Simulation summary

We ran HSE on a Ti–Zn defect pair (Ti_Al–Zn_Al) in w-AlN (charge -1, spin 1/2, about Cs symmetry, nucleus: Al with 4 N at 1.86 to 1.89 Å, 3.01 Å from the atom with the most spin, mean of 2 alike) (remark: the isotropic part lacks core polarization) and found that its isotropic ²⁷Al hyperfine coupling a is 13.8 MHz and its axial ²⁷Al hyperfine coupling b (A∥ = a + 2b) is 0.75 MHz.

When Pd substituting for Al (Pd_Al) in alpha-Al2O3 (charge -2, spin 1/2, about C1 symmetry, nucleus: Al with 6 O at 1.82 to 2.07 Å, 2.8 Å from the atom with the most spin) is calculated with r2SCAN on HSE06 geometries (remark: the isotropic part lacks core polarization), the isotropic ²⁷Al hyperfine coupling a is -3.93 MHz and the axial ²⁷Al hyperfine coupling b (A∥ = a + 2b) is 0.76 MHz.

When Al on Hf's site next to a vacancy of O in HfO2 [Pca21] (charge 0, spin 1/2, on the O site with 4 Hf at a mean 2.18 Å, about C1 symmetry, nucleus: Al with 6 O at 1.91 to 2.12 Å, part of the defect, 3.77 Å from the atom with the most spin) is calculated with HSE (remark: the electron may be partly the host's own; the isotropic part lacks core polarization), the isotropic ²⁷Al hyperfine coupling a is -0.76 MHz and the axial ²⁷Al hyperfine coupling b (A∥ = a + 2b) is 0.39 MHz.

When Al on Zr's site next to Si on Hf's site in HfZrO4 [Pc] (polar orthorhombic phase, Hf and Zr in alternate (001) planes, charge 0, spin 1/2, about C1 symmetry, nucleus: Al with 6 O at 1.91 to 2.12 Å, part of the defect, 4.34 Å from the atom with the most spin) is calculated with HSE (remark: a lower, rearranged state exists; the isotropic part lacks core polarization), the isotropic ²⁷Al hyperfine coupling a is -0.20 MHz and the axial ²⁷Al hyperfine coupling b (A∥ = a + 2b) is 0.22 MHz.

When an Al–Be defect pair (Al_Ga–Be_Ga) in β-Ga2O3 [C2/m] (charge 0, spin 1/2, on the Ga site with 4 O at a mean 1.84 Å and the Ga site with 6 O at a mean 2.00 Å, about C1 symmetry, nucleus: Al with 6 O at 1.88 to 2.00 Å, part of the defect, 4.68 Å from the atom with the most spin) is calculated with r2SCAN on HSE06 geometries (remark: the isotropic part lacks core polarization), the isotropic ²⁷Al hyperfine coupling a is -0.08 MHz and the axial ²⁷Al hyperfine coupling b (A∥ = a + 2b) is 0.18 MHz.

We ran r2SCAN on HSE06 geometries on an Al–vacancy defect pair (Al_Mg–Vac_Mg) in MgO [Fm-3m] (charge 0, spin 1/2, about Cs symmetry, nucleus: Al with 6 O at 1.91 to 2.06 Å, part of the defect, 3.58 Å from the atom with the most spin) (remark: HSE06, which gave the structure, may spread the hole too far; its structure isn't quite that of the measured centre; the isotropic part lacks core polarization) and found that its isotropic ²⁷Al hyperfine coupling a is -1.60 MHz and its axial ²⁷Al hyperfine coupling b (A∥ = a + 2b) is 0.30 MHz.

We ran r2SCAN on HSE06 geometries on an Al–Sc defect pair (Al_Zr–Sc_Zr) in monoclinic ZrO2 [P2_1/c] (charge -1, spin 1/2, about C1 symmetry, nucleus: Al with 6 O at 1.86 to 2.05 Å, part of the defect, 2.05 Å from the atom with the most spin) (remark: this charge is never the stable one; the isotropic part lacks core polarization) and found that its isotropic ²⁷Al hyperfine coupling a is -19.1 MHz and its axial ²⁷Al hyperfine coupling b (A∥ = a + 2b) is 0.76 MHz.